First-principles data

## ordered Sn0.5Ge0.5Se (R3m)
HSE06 with spin-orbit coupling results
SOC-included electronic gap at the HSE06 level: 0.08 eV

## TmScB2O6 (R-3)
Boltzmann equation in r2SCAN results
off-diagonal fraction κOD/κL at 300 K (BTE, r2SCAN): 3.43 %
highest-to-lowest directional ratio of lattice thermal conductivity κl at 300 K obtained by solving the BTE with r2SCAN force constants: 1.18
κ_lat along the lowest-conductivity axis (T = 300 K, r²SCAN): 7.85 W/(m·K)
⟨Γ/ω⟩ (phonon BTE, r2SCAN, 300 K): 1.63 %
average κL at 300 K (BTE, r2SCAN): 8.78 W/(m·K)

## InNiMg4 (Immm)
the RPA on formation and cohesion (on r2SCAN's orbitals) results
E_coh (RPA): 2.15 eV/atom

## YCa2O3 (Immm)
PBEsol results
smallest principal value of the phonon-limited resistivity tensor at 300 K: 17.73 uOhm cm
ratio of the largest to the smallest principal resistivity: 1.12
phonon contribution to the electrical resistivity at 77 K (Ziman formula): 1.07 uOhm cm
temperature coefficient of the phonon-limited resistivity at 300 K: 0.437 % per K
electron mean free time in the Drude model at 300 K: 11.4 fs
DFT-PBEsol intraband plasma frequency: 4.79 eV

## Tm4BS3 (Cmmm)
r²SCAN results
remark: 4f moments left out
net magnetization: 0.00 Bohr magnetons per atom

## Al4Ag (R-3m)
r²SCAN results
Fermi velocity (RMS average): 11.74 10⁵ m/s
ωp,a: 8.20 eV
plasma frequency ωp along b: 8.20 eV
ωp,c: 8.47 eV

## ordered TbGe0.5Si0.5 (Amm2)
r²SCAN results
second-highest principal plasma energy divided by the highest: 0.53
integrated solar absorptance A_sol of an optically flat surface: 53 %
light transmittance τv of a layer of thickness 10 nm under daylight illumination: 31 %
plasmonic figure of merit −ε′/ε″ at 633 nm: 0.00
spectral reflectance at 633 nm: 43 %
reflectance contrast between polarisations at 633 nm: 8 points

## SrGa4O7 (C2/c)
HSE06 results
ΔHf: -2.19 eV/atom